DFT results

intermetallic Pt6InAl (P4/mmm); DFT (r2SCAN); lattice constant a: 3.953 Å; lattice constant c: 7.911 Å; density: 17.63 g/cm³; mean distance to the nearest neighbour: 2.745 Å
NiMoCl6 (R-3); vdW-DF2; formation energy: -1.08 eV/atom
thallium gallium aluminum antimonide (Tl3GaAlSb5) (Imm2), +0.8% biaxial strain parallel to (010); BLYP; density of states within about 0.2 eV of the Fermi level: 0.070 states/eV per atom
Ne (Fm-3m); HSE06+D3 (remark: doubtful: two programs disagree under rVV10); volume: 18.6 Å³/atom